First-principles data

r²SCAN gives diffusion of the pair of substitutional Cl and a vacancy on Al sites along the (112)[1-10] symmetric tilt grain boundary in θ-CuAl2 (remark: not checked against measurements) a segregation energy relative to the same defect in bulk CuAl$_{2}$ (negative = favourable) of -0.98 eV.